Calculated properties

With HSE06-D3(BJ)//r2SCAN+rVV10, we obtain for the etch step (*O)2Si(OH)2 + HCl(g) → (*O)SiCl(OH)2 + *OH (HCl breaking the Si-O back bond) on SiO2(0001) (α-quartz) with a surface hydroxyl density of 9.7 nm⁻² in the form of geminal silanols (1.44 nm^2 surface supercell) (remark: r2SCAN+rVV10 missed its lab check on barriers) a barrier height measured from the adsorbed state of 1.75 eV, a saddle-point energy relative to the separated reactants of 1.50 eV, a reverse activation energy of 0.50 eV and a largest cumulative energy rise between any state and a later one on the reaction pathway of 1.75 eV.
Calculations on the gas-phase ion-pair formation e⁻ + Ru(EtCp)Et(CO)2 → Ru(EtCp)(CO)2⁻ + C2H5⁺ + e⁻ with PBE0-D3(BJ)//ωB97X-D3(BJ) (remark: not checked against measurements) yield a thermodynamic threshold (T = 0 K) of 8.54 eV.
With harmonic transition-state theory on optB88-vdW//rev-vdW-DF2, we obtain for the reaction Ru(dmbd)(CO)3* → Ru(dmbd)(CO)2* + CO* on Ru(0001) precovered with 7.5 H per nm² (1.59 nm² cell, dmbd: 2,3-dimethylbutadiene) (remark: the same calculation in rev-vdW-DF2 missed its lab check on clean surfaces' barriers; a ligand is bound by another atom than usual; may be too fast, as any rise to the separated fragments isn't counted) a log10 of the forward rate constant in s⁻¹ at 200 °C of 11.9, a log10 of the forward rate constant in s⁻¹ at 300 °C of 12.3 and a log10 of the forward rate constant in s⁻¹ at 400 °C of 12.5.
Calculations on Ta(NH3)Br5* dissociation to Ta(NH3)Br4* + Br* over ε-TaN(10-11) with N termination with rev-vdW-DF2 (remark: this method missed its lab check; the saddle is mainly another motion than the bond's breaking) yield an Ea from the adsorbed reactant of 0.07 eV.